Computed values

the third transition state in the aqueous cleavage of the Si-Si bond of SiF3-SiH3 (a cluster model of silicon) by OH⁻ with N(CH3)4⁺, 3 further explicit waters, etchant at 1 mol/L, its parts already together, associative path; at this point: 2 H transfers / ωB97M-V/SMD//B3LYP-D4 / IAO charge on the central Si atom: 2.10 e / IAO charge on the leaving Si: -0.09 e
α-cristobalite SiO$_{2}$(101) surface with 4.9 single silanol groups per nm², band of the bend of OH bonded to Sn (the lower in wavenumber of 2 such; 2 modes per cell) at the reacting site before the step Sn-O-H* + HfCl4 → Sn-O-HfCl3* + HCl (earlier: SnCl4 binds at O-H and loses Cl as HCl, then H2O replaces the grafted group's Cl with OH, releasing HCl (three times)), 1.6 nm² surface cell / r²SCAN+rVV10 (remark: not checked against measurements) / infrared intensity per cell for polarization perpendicular to the surface: 27 km/mol
monoclinic hafnium oxide in P2$_{1}$/c, Zr$_{Hf}$-Y$_{Hf}$ pair, charge 0, spin 1/2, about C1 symmetry, nucleus: Y with 7 O at 2.16 to 2.37 Å, part of the defect, 2.37 Å from the atom with the most spin / DD-PBE0 on HSE06 geometries / net spin within the atom's Voronoi cell: -0.004 electrons
amorphous oxide of In and Zn in the atomic ratio 1:2, O atom (bonded to 2 In and 2 Zn; 3.95 Å from the defect) at an O vacancy (charge +2; the missing O was bonded to 5 Zn; nearest metals Zn at 2.0 Å, Zn at 2.1 Å, Zn at 2.1 Å, Zn at 2.5 Å and Zn at 2.5 Å) / HSE06 on r²SCAN geometries (remark: such values missed their lab check; a learned potential made the glass; includes a lasting rearrangement of the glass) / ¹⁷O quadrupolar coupling constant C_Q: 1.15 MHz
wurtzite-phase CdSe (P6_3mc) with an In concentration of 4.9×10²⁰ cm⁻³ (2.78% of the Cd sites), periodic impurity array (q = 0), undoped r2SCAN+rVV10 latt. params., w/o SOC / HSE06 on r²SCAN geometries (remark: not checked against measurements) / electron Fermi energy referenced to the conduction band edge: 1.076 eV
diamond(100)-2×1, clean, symmetric-dimer model, C atom (bonded to H, N and C) of intact adsorbed pyridine, adsorbed at an areal density of 0.99/nm² / r²SCAN+rVV10 / bond length d(C-H): 1.09 Å / bond length d(C-N): 1.27 Å / C-C bond distance: 1.50 Å / vertical distance above the highest heavy atom of the adsorbate-free surface: 2.6 Å
substitutional Ta on the Hf site in amorphous Hf$_{41}$Si$_{11}$N$_{48}$, site-averaged / r²SCAN (remark: a learned potential made the glass) / Bader charge of Ta: 1.84 e / volume of the Bader basin of Ta: 13.4 Å³ / magnetic moment on Ta: 0 μB / distance between Ta and the closest atom: 2.07 Å
HfSiO4 in I41/amd, F on O's site next to N on O's site, charge -1, spin 1/2, about Cs symmetry, nucleus: O with 1 Si at 1.66 Å and 2 Hf at 2.14 Å, 2.7 Å from the atom with the most spin / HSE (remark: this charge is never the stable one) / ¹⁷O principal hyperfine coupling constant (smallest in magnitude): -70.8 MHz / ¹⁷O A-tensor eigenvalue of intermediate magnitude: -70.9 MHz / ¹⁷O A-tensor eigenvalue of largest magnitude: -104 MHz / core-polarization contribution to the ¹⁷O isotropic hyperfine coupling constant: 7.51 MHz
amorphous In-Zn oxide (In:Zn = 1:1), O atom (bonded to 2 In and 2 Zn at 2.04 to 2.22 Å), defect-free, quenched sample 5 / HSE06 on r²SCAN geometries (remark: such values missed their lab check; a learned potential made the glass) / ¹⁷O quadrupolar coupling constant C_Q: 1.74 MHz
shorted metal-ferroelectric-metal structure of Pca2_1 Hf$_{0.5}$Zr$_{0.5}$O$_{2}$(111) with Ru(0001) as top and bottom electrodes, 6 cation planes thick, ordered alloy, hcp Ru strained to fit the film, single domain, polarization counted from cubic fluorite, with Ga in place of all the outermost cations and 1/2 O removed for each outermost cation at its top interface / LDA on r²SCAN+rVV10 geometries (remark: not checked against measurements; an interface reacted; such voltages were far off in lab checks, mostly with the wrong sign) / built-in bias V$_{bi}$ (TE minus BE electron barrier, D = 0): 0.43 V
reaction MoCp(CO)2(NO)* → Mo(CO)2(NO)* + (Cp)* on Mo(110) precovered with 9.1 CO per nm², supercell area of 1.75 nm² / rev-vdW-DF2 (remark: this method missed its lab check on clean surfaces' barriers; an adsorbed state may be short-lived; a lower path may have been missed; only an estimate, as no saddle converged) / intrinsic activation energy of the surface step, from the adsorbed reactant: 4.66 eV
Mg substituting for Al at the Σ5 (310)[001] symmetric tilt grain boundary in θ-CuAl2, substituting for Al 2.2 Å from the boundary plane, one solute atom per 0.91 nm² / r²SCAN (remark: not checked against measurements) / segregation energy E$_{seg}$ (zero: solute substituting in bulk CuAl$_{2}$, negative: bound): -0.09 eV